First-principles data

Y2ScInN4 (P4mm), +1% biaxial strain in the (001) plane
functional: r2SCAN
strain normal to the (001) plane: -0.687 %